Calculated properties

| compound | case | theory | remark | binding energy Eb of the zinc 2p3/2 level with respect to the vacuum level of the surface without adsorbates (calibrated to one measured line) [eV] |
|---|---|---|---|---|
| hydroxylated wurtzite ZnO(0001) surface with 5.6 OH per nm² in bridge sites | surface Zn atom (bonded to 3 O, and to Br of the adsorbate; 1.1 Å below the adsorbate-free surface's top heavy atom; one of 2 alike) beside the adsorbed product of the step O-H* + SnBr4 → O-SnBr3* + HBr, surface concentration Γ = 0.92 nm⁻² | HSE06 ΔSCF on r²SCAN+rVV10 geometries | its lab check passed, but had no case like this; the slab has an unscreened polarization field; the slab's own field lowers the top's lines by roughly 0.2 eV against the substrate's; its calibration, in a metal, may not carry over; the product may have lower forms | 1024.57 |
| bare zinc-blende ZnS(110) | surface Zn atom (bonded to 3 S, and to Cl of the adsorbate; 0.3 Å below the adsorbate-free surface's top heavy atom) beside intact adsorbed HfCl4, surface concentration Γ = 0.82 nm⁻² | r²SCAN ΔSCF on r²SCAN+rVV10 geometries | its lab check passed, but had no case like this; its calibration, in a metal, may not carry over | 1027.22 |